{"compound": "cubic AlSc", "space_group": "Pm3̄m", "system": "suspended 0.64 nm diameter [110]-oriented nanowire, 8 atoms per unit cell, composition Al₄Sc₄", "method": "DFT (r2SCAN)", "remark": "magnetic here, unlike the bulk, perhaps spuriously", "mean change in bond length on relaxing from the ideal cut [%]": -1.7, "largest distance between nuclei across the wire [Å]": 5.0}
{"compound": "zinc-blende CdTe", "space_group": "F-43m", "system": "P on Cd's site", "method": "hybrid DFT (HSE06)", "zero phonon line (hole capture at charge 0) [eV]": 1.16, "relaxation energy (hole capture at charge 0) [eV]": 0.81, "mean phonon energy (hole capture at charge 0) [meV]": 16, "lower bound on the Huang Rhys factor (hole capture at charge 0)": 51.6, "classical barrier to nonradiative capture (hole capture at charge 0) [eV]": 0.04}
{"compound": "freestanding (001)-oriented monoclinic ZrO₂ (P21/c) thin film with a thickness of 6 cation layers", "system": "2×1, no adsorbates, 2 La_Zr + 1 V_O / 54 Å², dopants mid-film", "method": "r2SCAN+rVV10", "remark": "not checked against measurements; the doped film is only metastable", "solution energy (taking up hexagonal La2O3 and giving off monoclinic ZrO2) [eV per La]": 0.362, "magnitude of the change on doping in the vacuum-level step [eV]": 0.37}
{"compound": "amorphous In-Ga-Zn oxide (In:Ga:Zn = 1:2:1)", "system": "In atom (bonded to 6 O; 3.04 Å from the defect) at interstitial H (charge +1; as a hydroxyl; nearest metals Ga at 2.4 Å, Ga at 2.5 Å, In at 2.6 Å, Ga at 2.7 Å and In at 3.0 Å)", "method": "HSE06 on r2SCAN geometries", "remark": "such values missed their lab check, which had only other elements; a learned potential made the glass", "quadrupole coupling C_Q of ¹¹⁵In [MHz]": 431}
{"compound": "the aqueous cleavage of the Si-Br bond of Si(SiH3)3-Br (a cluster model of silicon after a halogen's etch) by F⁻", "system": "3 further explicit waters, etchant at 1 mol/L, associative path", "method": "PBE0-D3(BJ)/SMD//B3LYP-D4", "remark": "this method missed its lab check; no saddle was found, so a constrained structure stands in for it", "Gibbs energy of the second transition state relative to the separated reactants (Si-Br breaks, 25 °C) [kJ/mol]": -22.9}
{"compound": "dissociation step *CH₂N(CH)CH₂ → *CH₂NCH₂ + *CH on the (111) facet of Pt", "method": "optB88-vdW//rev-vdW-DF2", "remark": "the same calculation in rev-vdW-DF2 missed its lab check", "activation barrier from the adsorbed reactant [eV]": 0.77}
{"compound": "Pca2₁ ZrO₂ with 12.5% Ti on the cation sites", "system": "Zr₂₈Ti₄O₆₄ SQS (one configuration), (001) film strained biaxially by +2%, collective polarization reversal with role reversal of polar and spacer layers", "method": "r2SCAN+rVV10", "remark": "this method missed its lab check; the path passes a structure below both polar states; real films switch at far lower fields", "intrinsic coercive field from the path's steepest slope (forward) [MV/cm]": 19.2, "intrinsic coercive field from the path's steepest slope (backward) [MV/cm]": 26.5}
{"compound": "PtAl", "space_group": "P213", "system": "free-standing 1.22 nm thick (100) film, 10 atomic layers, both faces Al/Pt-terminated and cut 0.92 Å above the next Al/Pt layer, with 4.2 O atoms/nm² adsorbed in an ordered layer on the top face, 300 K, current along the more conductive in-plane <100> axis", "method": "PBEsol on rescaled r2SCAN geometries", "remark": "not checked against measurements", "ballistic conductance per width (Fermi level shifted by -0.2 eV) [G₀/nm]": 4.98, "ballistic conductance per width (Fermi level shifted by -0.1 eV) [G₀/nm]": 4.81, "ballistic conductance per width (Fermi level shifted by +0.1 eV) [G₀/nm]": 3.30, "ballistic conductance per width (Fermi level shifted by +0.2 eV) [G₀/nm]": 3.96}
{"compound": "(Sr, Nb)-codoped t-ZrO₂ (P42/nmc) with dopants on 3.12% and 6.25% of cation sites, respectively", "system": "unstressed, disorder represented by a single Zr₂₉Nb₂SrO₆₄ quasirandom cell", "method": "DFT (LDA)", "remark": "the same calculation in r2SCAN+rVV10 missed its lab check", "mean static permittivity (at fixed strain)": 38.2, "lowest principal static permittivity (at fixed strain)": 23.5, "middle principal static permittivity (at fixed strain)": 44.3, "highest principal static permittivity (at fixed strain)": 46.9}
{"compound": "ordered Hf₀.₅Zr₀.₅O₂", "space_group": "Pc", "system": "N_O–Sr_Hf pair, atomically ordered alloy, global-minimum geometry for each charge state q", "method": "hybrid DFT (HSE06)", "remark": "the supercell may bias an open shell's anisotropy; not checked against measurements", "lowest principal value of the elastic dipole (positive if it expands the crystal) (charge +2, Fermi level at the valence band top) [eV]": 15.6, "middle principal value of the elastic dipole (positive if it expands the crystal) (charge +2, Fermi level at the valence band top) [eV]": 22.6, "highest principal value of the elastic dipole (positive if it expands the crystal) (charge +2, Fermi level at the valence band top) [eV]": 34.4}
{"compound": "amorphous In-Zn-O with In:Zn = 5:1", "system": "In atom (neighbours O at 2.05, 2.08, 2.10, 2.12 and 2.17 Å; nearest metal Zn at 3.13 Å; 2.7 Å from the defect) at an O vacancy (charge +2; the missing O was bonded to 4 In; nearest metals In at 2.3 Å, In at 2.7 Å, In at 2.7 Å, In at 2.8 Å and In at 3.4 Å)", "method": "HSE06 ΔSCF on r2SCAN geometries", "remark": "not checked against measurements; a learned potential made the glass; without the cell's charged background, about 0.2 eV higher per unit of positive charge", "core-level In 3d binding-energy shift (relative to its element's mean in the defect-free film) [eV]": -0.03}
{"compound": "β-Si3N4(0001) with 6.0 OH and 6.0 NH per nm²", "system": "ordered monolayer of the silanetriol C12H25F3O3Si (O-H* + R-Si(OH)3 → O-Si(OH)2R* + H2O, R = 12,12,12-trifluorododecyl)", "method": "optB88-vdW on rev-vdW-DF2 geometries", "remark": "this kind of calculation missed its lab check; the silanes aren't cross-linked", "packing density with the lowest energy per molecule (out of 2 and 4) [molecules/nm²]": 2.00}
{"compound": "InGaZnO₄ (amorphous, quench rate = 3 K/ps)", "system": "O atom (neighbours Ga at 1.84 Å (which has 4 O), Ga at 1.97 Å (5 O), In at 2.15 Å (6 O)), quenched sample no. 8, free of defects, convolved with a 1 eV broadening function, energies calibrated on the observed peak of ZnO", "method": "r2SCAN with a full core hole", "remark": "such values missed their lab check; a learned potential made the glass", "onset of the O K-edge absorption (where the cross-section reaches 0.25 Mb) [eV]": 532.04, "centroid of the O K-edge absorption (over 528 to 548 eV) [eV]": 538.79, "peak energy of the O K-edge absorption (1st of 4 peaks) [eV]": 534.2, "peak energy of the O K-edge absorption (2nd of 4 peaks) [eV]": 537.2, "peak energy of the O K-edge absorption (3rd of 4 peaks) [eV]": 539.4, "peak energy of the O K-edge absorption (4th of 4 peaks) [eV]": 543.8}
{"compound": "rutile stannic oxide", "space_group": "P4₂/mnm", "system": "Al_Sn–F_O pair, charge +1, spin 1/2, about Cs symmetry, nucleus: Sn with 6 O at 2.06 to 2.07 Å, 4.62 Å from the atom with the most spin", "method": "r2SCAN on HSE06 geometries", "net spin on the atom (in its Voronoi cell) [electrons]": -0.001}
{"compound": "(101) face of alpha-cristobalite SiO₂ carrying 4.9 hydroxyls per square nanometre as single silanols", "system": "N atom (in CH6AlN2; bonded to H, N and Al; accepting an H bond from O) of the adsorbed product of the step O-AlMe2* + N2H4 → O-AlMe(NHNH2)* + CH4 (earlier: AlMe3 monomer binds at O-H and loses Me as CH4), 0.61 nm⁻² coverage", "method": "r2SCAN ΔSCF on r2SCAN+rVV10 geometries", "remark": "its lab check passed, but had no case like this; the product may have lower forms", "core-level N 1s binding energy (from the vacuum level of the adsorbate-free surface, calibrated to one measured line) [eV]": 405.05}
{"compound": "SiH2Cl2 adsorbed on bare anatase TiO2(001)", "system": "coverage 0.78 per nm², intact", "method": "rev-vdW-DF2//r2SCAN+rVV10", "remark": "not checked against measurements; partly dissociated, with a bond stretched by over 18%; the real surface's reconstruction is left out; the surface is metastable, as it has a lower form; at best metastable, as a reacted form is lower in r2SCAN+rVV10", "adsorption energy (negative if bound) [eV]": -1.63}